Computed values

compound & space group & system & method & remark & result \\
\hline
WNi7 & P-6m2 & neutral W-on-Ni antisite (site 3 of 3), 24-atom cell & DFT-PBEsol & doubtful: the average over energy may be far from the value at the Fermi level itself, and can even change the other way & electronic density of states near the Fermi level (within about 0.4 eV) 1.168 states/eV per atom \\
ordered TiNbSi1.25Ge0.75 & Pm & lead substitutional on silicon (Pb_Si) (site 3 of 5), 1 in 10 & DFT (r2SCAN) & - & electronic density of states near the Fermi level (within about 0.4 eV) 0.514 states/eV per atom \\
B2CRh2Th & I4/mmm & sulfur substitutional on boron (S_B), 1 in 10 & DFT-PBEsol & - & substitution energy 1.08 eV \\
calcium zinc germanide (Ca3Zn2Ge4) & C2/m & (110) slab, 11.7 Å film & WC & - & computed bandgap energy 0.00 eV \\
BCCa2Ru2 & P4mm & - & SCAN & - & computed bandgap energy 0.00 eV \\
nickel monosilicide & Pmmn & aluminum substitutional on nickel (Al_Ni), 1 in 16 & DFT-PBEsol & - & substitution energy 2.43 eV \\
ordered InTe0.5Se0.5 & P-3m1 & - & r²SCAN+D3(BJ) & - & cell length a 4.174 Å; c-axis lattice parameter 17.37 Å; ρ_calc 5.528 g/cm^3; average nearest-neighbor distance 2.741 Å; average layer-to-layer distance 8.684 Å \\
Cs4CuAgAs2 & C2/m & - & DFT (r2SCAN) & - & m_e* 0.42 m_e \\
LuRhSn intermetallic & P-62m & - & DFT (r2SCAN) & - & V/N 20.0 Å^3/atom \\
Ta4W3Mo4 intermetallic & C2/m & - & r²SCAN+D3(BJ)-ATM & - & electronic density of states near the Fermi level (within about 0.4 eV) 0.520 states/eV per atom \\
CFFrO3Pb & P-6m2 & - & hybrid DFT (HSE06) & - & computed max. energy gap near E_F 4.607 eV; computed energy gap between occupied and unoccupied states 4.607 eV \\
Co2PtCu4Al3 intermetallic & P3m1 & zinc substitutional on copper (Zn_Cu) (site 4 of 4), 1 in 12 & DFT-PBEsol & - & electronic density of states near the Fermi level (within about 0.4 eV) 0.793 states/eV per atom; electron spin polarization in an energy window around E_F -19.10 %; total spin moment per cell 2.32 Bohr magnetons; max. atomic spin moment m_s 0.988 Bohr magnetons \\
Ca3Mg2Ag & C2/m & neutral Ag-on-Mg antisite (next to 4 Ag, 8 Ca and 2 Mg), 36-atom cell, from the pure elements & r²SCAN+SOC & doubtful: it includes the strain energy of another functional's geometry & E_f -0.47 eV \\
BiKSSe & Cm & - & DFT-PBEsol & - & mean interatomic distance between bismuth and its 6 nearest neighbouring atoms 2.891 Å \\
1T-titanium disulfide & - & gold substitutional on titanium (Au_Ti), 1 in 9 & rVV10 & - & electronic density of states near the Fermi level (within about 0.4 eV) 0.349 states/eV per atom \\
MoRe2S6Se4W2 & Cm & - & r²SCAN+D3(BJ) & - & formation energy per atom -0.65 eV/atom \\
samarium molybdenum oxide (SmMoO4) & I41/amd & - & PBEsol+SOC & - & total magnetic moment per atom 0.98 μ_B/atom \\
Hf5Ru4Ni intermetallic & P4/mmm & (110) slab, 4.5 Å film & hybrid DFT (HSE06) & doubtful: it includes the strain energy of another functional's geometry & specific surface energy 2.19 J m-2 \\
Mg3Zn4S5Se2 & R3m & - & hybrid DFT (HSE06) & - & computed max. energy gap near E_F 2.964 eV; computed energy gap between occupied and unoccupied states 2.964 eV \\
CaMg6Zn6 intermetallic & P6/mmm & cadmium substitutional on magnesium (Cd_Mg) (15-fold site), 1 in 18 & r²SCAN+SOC & - & electronic density of states near the Fermi level (within about 0.4 eV) 0.287 states/eV per atom \\
ordered Ge5Sn1.5Si0.5C & Cm & - & DFT (r2SCAN) & - & electronic density of states near the Fermi level (within about 0.4 eV) 0.130 states/eV per atom; energy relative to the composition-weighted average of Ge5Si2C and Ge5Sn2C in their Cmm2 forms 17.12 meV atom⁻¹ \\
magnesium lead selenide (MgPbSe2) & C2/m & (100) slab, 4.0 Å film & HSE12 & - & electron affinity 2.30 eV \\
Ge3SiC & Cm & - & TM & - & electronic density of states near the Fermi level (within about 0.4 eV) 0.063 states/eV per atom \\
tin tungsten molybdenum sulfide (SnWMoS6) & Cm & 2D sheet, 1 layer & rVV10 & doubtful: the gap is so narrow that the bands may be inverted & harmonic average of the effective mass of holes over crystal directions 0.536 m_e \\
Hf3S4Se2 & P31m & 2D sheet, 2 layers & rev-vdW-DF2 & doubtful & E_vac − E_VBM 6.33 eV \\
Rh2PtIn intermetallic & P4/mmm & neutral antisite platinum on the rhodium sublattice (Pt_Rh), 32-atom cell, from the pure elements & PET-OMAD-S (machine-learned potential) & - & E_f -0.30 eV \\
WAu & Pm-3m & (110) surface, 9.0 Å film & optB88-vdW & - & work function 5.06 eV \\
B20 cobalt monosilicide & - & silver substitutional on silicon (Ag_Si), 1 in 16 & DFT (r2SCAN) & doubtful: the moment doesn't fit the electron count, so bands are partly filled on this k-mesh & total spin moment per cell 4.555 Bohr magnetons; max. atomic spin moment m_s 0.614 Bohr magnetons \\
CaLa4Se5 & I4/m & - & r²SCAN+SOC & - & electronic density of states near the Fermi level (within about 0.4 eV) 0.508 states/eV per atom \\
silver copper fluoride (AgCu4F8) & C2/m & neutral vacant fluorine site (Va_F) (site 2 of 3), 26-atom cell, from the pure elements & DFT-PBEsol & - & E_f 2.96 eV \\
C2HfNTi2 & I4mm & (110) slab, 6.6 Å film & DFT-PBEsol & - & specific surface energy 1.61 J m-2 \\
In2ZrI6 & R-3 & sheet, 3 layers & DFT (r2SCAN) & - & electron affinity 4.17 eV \\